Simulation summary

With DFT-r2SCAN, we obtain for a (101)-oriented surface of HfNb2N in No. 129 (9.3-Å-thick slab) a WF of 3.88 eV.

With DFT-HSE06, we obtain for a (11-20)-oriented surface of BaIr in No. 166 (6.5-Å-thick slab) a WF of 2.25 eV.